monoclinic zirconia, nearest-neighbor Hf_Zr–Y_Zr pair
functional: r2SCAN
lowest energy found at a separation of 4.56 Å relative to the nearest-neighbor pair (charge state -1): 0.01 eV

MgP2O6 (space group C2/c), interstitial Li, in the growth that favours it most
functional: r²SCAN with HSE06 band edges
remark: further charges may be stable
midgap formation energy: 0.80 eV

CaV0.875Zr0.125O3 (space group Pnma), configurationally random alloy
functional: HSE06
calculated electronic band gap: 1.88 eV

phospham(010) slab (space group P212121), outermost layer N, subsurface H, from the bulk band edges
functional: HSE06
IP: 8.11 eV

NdFe2Si2 (space group I4/mmm), (103) surface, ending in Fe over Si
functional: r2SCAN
work function Φ: 3.72 eV

Cd2TeSe (space group I-42d), Li_Cd defect, in the growth environment that most promotes this defect
functional: r²SCAN+rVV10 with HSE06 band edges
E_form at the VBM (q = +1): 1.91 eV
E_form at the VBM (q = 0): 1.13 eV
E_form at the VBM (q = -1): 1.18 eV

Li4Ca(BO3)2 (space group Pnnm), H_i defect, in the growth environment that most promotes this defect
functional: r²SCAN with HSE06 band edges
E_form at the VBM (q = +1): -1.63 eV
E_form at the VBM (q = -1): 5.93 eV

tellurium dioxide(100) slab (space group C2), outermost layer O, subsurface Te, from the bulk band edges
functional: r2SCAN
IP: 6.53 eV

SrSnS3 (space group Pnma), S_Sn defect
functional: r²SCAN with HSE06 band edges
remark: further charges may be stable
(2+/0) CTL above the VBM: 0.94 eV
(2+/0) CTL below the CBM: 0.67 eV

NiPtSi2 (space group P21/m), dilute B_Si defect
functional: r2SCAN
remark: with a chemical potential of -0.37 eV for the replaced atom
heat of solution ΔH_sol from the pure element: 1.09 eV

ZnO, Ti migration by the vacancy mechanism, wurtzite, on Zn's site, paired with a vacancy of Zn, charge 0
functional: r2SCAN
remark: this method missed its lab check
barrier height for (0 0 1) in-plane migration: 1.39 eV

Ca2MnAl2Si3O12(OH) (space group P21/m), (001) surface, ending in Ca (out of CaO) over 2 O, 2 O (out of O2H), SiO, Si, Mn, O, CaO, O, O, Si, 2 O, 2 Al, 2 O, Si, O, O, CaO, O, Mn, Si, SiO, O2H, 2 O, O, CaO and 2 Al, from the bulk band edges
functional: r²SCAN+U
E_vac − E_CBM: 3.87 eV

SnGe2Si(110) slab (space group I-42d), outermost layer Ge, subsurface SnSi, from the bulk band edges
functional: HSE06
E_vac − E_CBM: 3.83 eV

Al2O3, Ru migration by the interstitial mechanism, corundum, charge +2
functional: RPA+ on r²SCAN's orbitals
remark: At the highest saddle the closed shell isn't the lowest electronic state; this method missed its lab check
E_mig for diffusion along [0 0 1]: 4.55 eV

YH3 (space group P63cm), (11-20) surface, ending in half a plane of H over 3 H, from the bulk band edges
functional: HSE06
IP: 4.64 eV

NiSb3(211) slab (space group Im-3), outermost layer 2 Sb, subsurface Sb
functional: r2SCAN
work function Φ: 4.56 eV

Ba2MnZn2As2O2(103) slab (space group I4/mmm), outermost layer a half-occupied layer of MnO, subsurface Ba
functional: r2SCAN
local magnetic moment of the topmost Mn atoms: 4.00 Bohr magnetons

anti-La2O3-type Mg3Sb2, Va_Mg defect, 1a (0, 0, 0)
functional: r²SCAN+rVV10 with HSE06 band edges
(0/−) CTL above the VBM: 0.01 eV
(0/−) CTL below the CBM: 0.62 eV
(−/2−) CTL above the VBM: 0.02 eV
(−/2−) CTL below the CBM: 0.60 eV

Bi2PdO4(001) slab (space group P4/ncc), outermost layer PdO4, subsurface 4 Bi
functional: r2SCAN
surface energy σ: 0.50 J/m2

Ti4SiC2(100) slab (space group Cmcm), outermost layer Ti4SiC2, subsurface Ti4SiC2
functional: r2SCAN
shift of the outer Si atoms toward the vacuum, relative to the slab midplane: 0.17 Å
shift of the outer C atoms toward the vacuum, relative to the slab midplane: -0.11 Å

SrPd2Ge2(101) slab (space group I4/mmm), outermost layer Sr, subsurface Pd and, on the other side, outermost layer Pd, subsurface Ge
functional: r2SCAN
averaged surface energy E_surf: 1.05 J/m2
mean tensile surface stress averaged over in-plane directions: 0.8 N/m

Sr2WO5(001) slab (space group Pnma), outermost layer Sr, subsurface O
functional: r2SCAN
calculated energy gap at the surface: 3.34 eV

Ba4Nb0.5Ta1.5O9 (space group P63/m), random alloy
functional: HSE06
calculated electronic band gap: 5.42 eV

SrPd3Al2 (space group P6/mmm), (10-10) surface, ending in half a plane of SrPd over Al
functional: r2SCAN
shift of the outer Sr atoms toward the vacuum, relative to the slab midplane: -0.20 Å
shift of the outer Pd atoms toward the vacuum, relative to the slab midplane: -0.14 Å